First-principles data

## Cs2CI (I-42d)
HSE06 results
calculated least direct gap: 3.66 eV

## BaCo2GeO6 (P-1)
r2SCAN+U results
calculated least direct gap: 2.37 eV